Calculations on a free-standing (110) film of 8 cation layers cut from monoclinic (P21/c) ZrO2 (with 3 HCl taken up on each face per 39 Å² cell) with r2SCAN+rVV10 (remark: not checked against measurements) yield an E_surf (mean of both faces, relative to the crystal and free HCl at 0 K) of -0.3 J/m^2, an excess energy over the bulk monoclinic (P21/c) polymorph and free HCl molecules at 0 K of -88.0 meV per cation and a binding energy per adsorbed HCl relative to the pristine film (negative for favorable binding) of -1.607 eV.
With r2SCAN on r2SCAN+rVV10 geometries, we obtain for an O atom (bonded to C, and to 2 Cu of the surface) of intact adsorbed HCHO on bare Cu(111) (coverage 1.14 per nm²) a Bader charge on O in the ground state of -1.11 e, an O Bader charge (core-hole state, incl. hole charge) of -0.76 e and an adsorbate's uptake of Bader electrons in response to core ionisation (overstates the charge transfer) of 0.82.
With harmonic transition-state theory on rev-vdW-DF2, we obtain for N₂H₄* → NH₂NH* + H* on Mo(110) precovered with 10.7 O/nm² (lateral cell area: 1.12 nm²) (remark: this method missed its lab check on clean surfaces' barriers; the layer rearranges into a lower form than its reference; the layer has a lower arrangement that the search missed; the barrier may be too high, as the path starts above the reactants' lowest state) a log10 of the reverse rate constant in s⁻¹ at 300 °C, per site at unit coverages of -2.7.
Calculations on a two-atom system of uncharged Rb and I in free space (lowest state found, referenced to the free atoms) with scalar-relativistic LDA (remark: not checked against measurements) yield an interaction energy ΔE_int at 1.3 Å of 83.84 eV, an interaction energy ΔE_int at 1.4 Å of 58.69 eV, an interaction energy ΔE_int at 1.5 Å of 41.29 eV, an interaction energy ΔE_int at 1.6 Å of 29.33 eV, an interaction energy ΔE_int at 1.8 Å of 14.48 eV and an interaction energy ΔE_int at 2 Å of 5.993 eV.